{"compound": "reaction Sc(cyclo[C(CH2)CHCHCHCH])(MeCp)* → Sc(MeCp)* + cyclo[C(CH2)CHCHCHCH]* on Sc/Si-terminated ScSi(010) (axes c < a < b)", "method": "harmonic transition-state theory on optB88-vdW//rev-vdW-DF2", "remark": "the same calculation in rev-vdW-DF2 missed its lab check on barriers; DFT didn't follow the whole path", "log10 k_f(200 °C) in s⁻¹": -2.4, "log10 k_f(300 °C) in s⁻¹": 0.5, "log10 k_f(400 °C) in s⁻¹": 2.5, "base-10 logarithm of the per-site reverse rate constant in s⁻¹ at 300 °C and unit coverages": 6.3}
{"compound": "reaction CH3C(O)CHC(CH2)O* → CH3C(O)CHCCH2* + O* on Si-terminated IrSi(011) (axes b < a < c) precovered with 2.5 OH per nm²", "system": "surface cell area 1.57 nm²", "method": "harmonic transition-state theory on optB88-vdW//rev-vdW-DF2", "remark": "the same calculation in rev-vdW-DF2 missed its lab check on clean surfaces' barriers", "log10 k_f(200 °C) in s⁻¹": 2.9, "log10 k_f(300 °C) in s⁻¹": 4.9, "log10 k_f(400 °C) in s⁻¹": 6.3, "base-10 logarithm of the per-site reverse rate constant in s⁻¹ at 300 °C and unit coverages": 10.3}
{"compound": "Ir(CH2CHCH2)3* → Ir(CH2CHCH2)2(CH2CCH2)* + H* on Ir(111) precovered with 5.0 CH3C/nm²", "system": "surface cell area 1.61 nm²", "method": "harmonic transition-state theory on r2SCAN+rVV10//rev-vdW-DF2", "remark": "the same calculation in rev-vdW-DF2 missed its lab check on clean surfaces' barriers; the barrier may be too low, as DFT didn't follow the whole path", "log10 k_f(200 °C) in s⁻¹": 10.5, "log10 k_f(300 °C) in s⁻¹": 11.0, "log10 k_f(400 °C) in s⁻¹": 11.4, "base-10 logarithm of the per-site reverse rate constant in s⁻¹ at 300 °C and unit coverages": -7.7}
{"compound": "the reaction Al(MeCp)Cl2* → AlCl2* + (MeCp)* on Al-terminated D023-ZrAl3(110)", "method": "harmonic transition-state theory on optB88-vdW//rev-vdW-DF2", "remark": "the same calculation in rev-vdW-DF2 missed its lab check on barriers", "log10 k_f(200 °C) in s⁻¹": 8.6, "log10 k_f(300 °C) in s⁻¹": 9.3, "log10 k_f(400 °C) in s⁻¹": 9.9, "base-10 logarithm of the per-site reverse rate constant in s⁻¹ at 300 °C and unit coverages": 9.4, "log10 of the reactive sticking coefficient at 300 °C": 0.0}
{"compound": "Nb(CH3)3Cl2(ads) → Nb(CH3)3Cl(ads) + Cl(ads) on NbSi2(10-12) (Si termination, Si precoverage 13.7 nm⁻²)", "system": "surface cell area 1.53 nm²", "method": "harmonic transition-state theory on optB88-vdW//rev-vdW-DF2", "remark": "the same calculation in rev-vdW-DF2 missed its lab check on clean surfaces' barriers; an adsorbed state may be short-lived; a ligand has nearly left the adsorbed molecule; the layer has a lower arrangement that the search missed; the barrier may be too high, as the path starts above the reactants' lowest state; may be too fast, as any rise to the separated fragments isn't counted", "log10 k_f(200 °C) in s⁻¹": 2.8, "log10 k_f(300 °C) in s⁻¹": 4.3, "log10 k_f(400 °C) in s⁻¹": 5.4}
{"compound": "reaction SiH3CH3* → SiH2CH3* + H* on Si-terminated MnP-type RhSi(011) (axes b < a < c) precovered with 4.4 PF3 per nm²", "system": "surface cell area 1.58 nm²", "method": "harmonic transition-state theory on RPBE//rev-vdW-DF2", "remark": "the reactant is unbound in this method, so this means little", "log10 k_f(200 °C) in s⁻¹": 3.0, "log10 k_f(300 °C) in s⁻¹": 4.3, "log10 k_f(400 °C) in s⁻¹": 5.3}
{"compound": "decomposition CH3OH* → CH3* + OH* on θ-CuAl2(101) with Al/Cu termination", "method": "harmonic transition-state theory on optB88-vdW//rev-vdW-DF2", "remark": "the same calculation in rev-vdW-DF2 missed its lab check on barriers", "log10 k_f(200 °C) in s⁻¹": 2.1, "log10 k_f(300 °C) in s⁻¹": 4.0, "log10 k_f(400 °C) in s⁻¹": 5.3, "base-10 logarithm of the per-site reverse rate constant in s⁻¹ at 300 °C and unit coverages": -9.8, "log10 of the reactive sticking coefficient at 300 °C": -6.0}
{"compound": "SiBrI2* → SiBrI* + I* on Si-terminated HfSi(210) (b < c < a)", "method": "harmonic transition-state theory on r2SCAN+rVV10//rev-vdW-DF2", "remark": "the same calculation in rev-vdW-DF2 missed its lab check on barriers", "log10 k_f(200 °C) in s⁻¹": 11.8, "log10 k_f(300 °C) in s⁻¹": 11.9, "log10 k_f(400 °C) in s⁻¹": 12.0, "base-10 logarithm of the per-site reverse rate constant in s⁻¹ at 300 °C and unit coverages": 8.7}
{"compound": "H2O* → OH* + H* on Mo(110) precovered with 8.9 Cl/nm²", "system": "surface cell area 1.12 nm²", "method": "harmonic transition-state theory on rev-vdW-DF2", "remark": "this method missed its lab check on clean surfaces' barriers; the barrier may be too high, as the path starts above the reactants' lowest state; the layer rearranges into a higher form than its reference, and a lower one may exist", "log10 k_f(200 °C) in s⁻¹": 0.7, "log10 k_f(300 °C) in s⁻¹": 2.3, "log10 k_f(400 °C) in s⁻¹": 3.4, "log10 of the reactive sticking probability at 300 °C, assuming no blocking by the layer": -9.8}
{"compound": "CH3CH(CH2)CH3 ligand loss from adsorbed Al(CH3CH(CH2)CH3)3, Al(CH3CH(CH2)CH3)3* → Al(CH3CH(CH2)CH3)2* + CH3CH(CH2)CH3*, on the Al-terminated RuAl(100) surface", "method": "harmonic transition-state theory on r2SCAN+rVV10//rev-vdW-DF2", "remark": "the same calculation in rev-vdW-DF2 missed its lab check on barriers", "log10 k_f(200 °C) in s⁻¹": 2.8, "log10 k_f(300 °C) in s⁻¹": 4.7, "log10 k_f(400 °C) in s⁻¹": 6.0}
{"compound": "MoSi2(110) surface step CH3N(a) → CH3(a) + N(a) (tetragonal phase, Mo/Si-terminated)", "method": "harmonic transition-state theory on r2SCAN+rVV10//rev-vdW-DF2", "remark": "the same calculation in rev-vdW-DF2 missed its lab check on barriers", "log10 k_f(200 °C) in s⁻¹": -3.6, "log10 k_f(300 °C) in s⁻¹": -0.7, "log10 k_f(400 °C) in s⁻¹": 1.3, "base-10 logarithm of the per-site reverse rate constant in s⁻¹ at 300 °C and unit coverages": -1.8}
{"compound": "reaction Ni(tmeda)Cl2* + SiI3* → Ni(tmeda)Cl* + SiClI3* on Ni/Si-terminated NiSi(010) (axes b < a < c)", "system": "tmeda: tetramethylethylenediamine", "method": "harmonic transition-state theory on optB88-vdW//rev-vdW-DF2", "remark": "the same calculation in rev-vdW-DF2 missed its lab check on barriers; an adsorbate has partly split; the surface itself rearranges; a reactant or product has no intact minimum; further bonds break past the saddle", "log10 of the site-normalized forward rate constant in s⁻¹ at unit coverages, 200 °C": 5.6, "log10 of the site-normalized forward rate constant in s⁻¹ at unit coverages, 300 °C": 6.8, "log10 of the site-normalized forward rate constant in s⁻¹ at unit coverages, 400 °C": 7.6}
{"compound": "CHCHCCHC* → CHCHCCC* + H* on Al/Cu-terminated η2-CuAl(001) (axes b < c < a)", "method": "harmonic transition-state theory on RPBE//rev-vdW-DF2", "log10 k_f(200 °C) in s⁻¹": -1.7, "log10 k_f(300 °C) in s⁻¹": 1.0, "log10 k_f(400 °C) in s⁻¹": 2.9, "base-10 logarithm of the per-site reverse rate constant in s⁻¹ at 300 °C and unit coverages": 2.5}
{"compound": "reaction Ru(cyclo[CH2CHCHCHCHCH])(PhEt)* → Ru(PhEt)* + cyclo[CH2CHCHCHCHCH]* on Ru(10-15)", "system": "PhEt: ethylbenzene", "method": "harmonic transition-state theory on RPBE//rev-vdW-DF2", "remark": "an adsorbate's ring lies on the surface, and has nearly left its metal", "log10 k_f(200 °C) in s⁻¹": 11.1, "log10 k_f(300 °C) in s⁻¹": 11.4, "log10 k_f(400 °C) in s⁻¹": 11.6, "base-10 logarithm of the per-site reverse rate constant in s⁻¹ at 300 °C and unit coverages": 0.6}
{"compound": "reaction H2* → 2 H* on Si-terminated tetragonal WSi2(112) precovered with 4.8 CH per nm²", "system": "surface cell area 1.24 nm²", "method": "harmonic transition-state theory on rev-vdW-DF2", "remark": "this method missed its lab check on clean surfaces' barriers; the surface itself rearranges", "log10 k_f(200 °C) in s⁻¹": 3.9, "log10 k_f(300 °C) in s⁻¹": 4.9, "log10 k_f(400 °C) in s⁻¹": 5.6, "base-10 logarithm of the per-site reverse rate constant in s⁻¹ at 300 °C and unit coverages": -3.5, "log10 of the reactive sticking probability at 300 °C, assuming no blocking by the layer": -6.6}
{"compound": "elementary step SiH3CH3(ads) → SiH2CH3(ads) + H(ads) on PF3-precovered (2.9 nm⁻²) δ-Ni2Si(100) with Ni termination, indexed in the b < a < c setting", "system": "surface cell area 1.05 nm²", "method": "harmonic transition-state theory on RPBE//rev-vdW-DF2", "remark": "it may split as it lands; the layer rearranges into a higher form than its reference, and a lower one may exist", "log10 k_f(200 °C) in s⁻¹": 8.5, "log10 k_f(300 °C) in s⁻¹": 9.4, "log10 k_f(400 °C) in s⁻¹": 10.0}
{"compound": "reaction CuO(iPr-amd)* → CuO* + iPr-amd* on Cu(111)", "system": "iPr-amd: N,N'-diisopropylacetamidinate", "method": "harmonic transition-state theory on RPBE//rev-vdW-DF2", "remark": "the saddle has no imaginary mode on a rigid slab", "log10 k_f(200 °C) in s⁻¹": 1.0, "log10 k_f(300 °C) in s⁻¹": 3.0, "log10 k_f(400 °C) in s⁻¹": 4.5, "base-10 logarithm of the per-site reverse rate constant in s⁻¹ at 300 °C and unit coverages": 9.3}
{"compound": "the reaction Ti(cyclo[CCHCHCHCHCH])(C6H6)* → Ti(C6H6)* + cyclo[CCHCHCHCHCH]* on Si-terminated TiSi(210) (axes b < c < a)", "method": "harmonic transition-state theory on rev-vdW-DF2", "remark": "this method missed its lab check on barriers; an adsorbate's ring lies on the surface, and has nearly left its metal; the saddle has no imaginary mode on a rigid slab", "log10 k_f(200 °C) in s⁻¹": 8.5, "log10 k_f(300 °C) in s⁻¹": 9.2, "log10 k_f(400 °C) in s⁻¹": 9.6}
{"compound": "reaction Ti(CH3)2Cp2* + H* → Ti(CH3)Cp2* + CH4* on Si/Ti-terminated C54-TiSi2(131) (axes a < b < c)", "method": "harmonic transition-state theory on rev-vdW-DF2", "remark": "this method missed its lab check on barriers; only an estimate, as no saddle converged", "log10 of the site-normalized forward rate constant in s⁻¹ at unit coverages, 200 °C": 4.0, "log10 of the site-normalized forward rate constant in s⁻¹ at unit coverages, 300 °C": 5.9, "log10 of the site-normalized forward rate constant in s⁻¹ at unit coverages, 400 °C": 7.2}
{"compound": "RhO(CH2CHCH2)* dissociation into RhO* and CH2CHCH2* on Rh(100)", "method": "harmonic transition-state theory on RPBE//rev-vdW-DF2", "log10 k_f(200 °C) in s⁻¹": 10.2, "log10 k_f(300 °C) in s⁻¹": 10.8, "log10 k_f(400 °C) in s⁻¹": 11.2, "base-10 logarithm of the per-site reverse rate constant in s⁻¹ at 300 °C and unit coverages": 9.6}
{"compound": "dissociation of adsorbed Ni(CH2CHCH2)2 into adsorbed Ni(CH2CHCH2) and CH2CHCH2 on the Al-terminated Ni2Al3(10-11) surface", "method": "harmonic transition-state theory on r2SCAN+rVV10//rev-vdW-DF2", "remark": "the same calculation in rev-vdW-DF2 missed its lab check on barriers", "log10 k_f(200 °C) in s⁻¹": 9.9, "log10 k_f(300 °C) in s⁻¹": 10.3, "log10 k_f(400 °C) in s⁻¹": 10.7, "base-10 logarithm of the per-site reverse rate constant in s⁻¹ at 300 °C and unit coverages": 2.6, "log10 of the reactive sticking coefficient at 300 °C": 0.0}
{"compound": "the reaction Hf(N(CH3)2)3Cp(NH)* → Hf(N(CH3)2)3(Cp)* + NH* on Hf/N-terminated HfN(100)", "method": "harmonic transition-state theory on rev-vdW-DF2", "remark": "this method missed its lab check on barriers; a much lower path may exist", "log10 k_f(200 °C) in s⁻¹": -20.9, "log10 k_f(300 °C) in s⁻¹": -15.0, "log10 k_f(400 °C) in s⁻¹": -10.8, "base-10 logarithm of the per-site reverse rate constant in s⁻¹ at 300 °C and unit coverages": 2.2}
{"compound": "reaction Co(acac)3* → Co(acac)2* + acac* on Co/Si-terminated CoSi(100) precovered with 14.1 Si per nm²", "system": "1.56 nm² cell, acac: acetylacetonate", "method": "harmonic transition-state theory on optB88-vdW//rev-vdW-DF2", "remark": "the same calculation in rev-vdW-DF2 missed its lab check on clean surfaces' barriers; the surface itself rearranges; may be too fast, as any rise to the separated fragments isn't counted", "log10 k_f(200 °C) in s⁻¹": 13.0, "log10 k_f(300 °C) in s⁻¹": 13.1, "log10 k_f(400 °C) in s⁻¹": 13.1}
{"compound": "transfer of one iodine atom from ScI3* to the surface, leaving ScI2*, on Al/Sc-terminated Al3Sc(111) with Sc preadsorbed at an areal density of 10.3 nm⁻²", "system": "surface cell area 1.16 nm²", "method": "harmonic transition-state theory on RPBE//rev-vdW-DF2", "remark": "an adsorbed state may be short-lived; it may split as it lands; the saddle has no imaginary mode on a rigid slab; may include the slab's own magnetism; may be too fast, as any rise to the separated fragments isn't counted", "log10 k_f(200 °C) in s⁻¹": 7.7, "log10 k_f(300 °C) in s⁻¹": 8.6, "log10 k_f(400 °C) in s⁻¹": 9.2}